Calculated properties

ωB97M-V//ωB97X-D3(BJ) run on gaseous Ni(C2H4), name: (ethylene)nickel (remark: not checked against measurements; unsure, as CCSD(T) disagrees) finished: vertical ionization energy = 6.67 eV, adiabatic ionization energy = 6.42 eV
B2GP-PLYP-D3(BJ)//ωB97X-D3(BJ) run on gaseous GeH2(tBu), name: (tert-butyl)dihydridogermanium (remark: not checked against measurements) finished: vertical ionization energy = 7.75 eV, adiabatic ionization energy = 6.96 eV, vertical electron affinity = 0.85 eV, adiabatic electron affinity = 1.50 eV, anion vertical detachment energy = 2.00 eV
ωB97M-V//ωB97X-D3(BJ) run on gaseous Ga(NMe2)3, name: tris(dimethylamido)gallium finished: vertical ionization energy = 7.72 eV
PBE0-D3(BJ)//ωB97X-D3(BJ) run on gaseous ZrF2(NMe2)2, name: bis(dimethylamido)difluorozirconium (remark: not checked against measurements) finished: vertical ionization energy = 8.22 eV, adiabatic ionization energy = 7.44 eV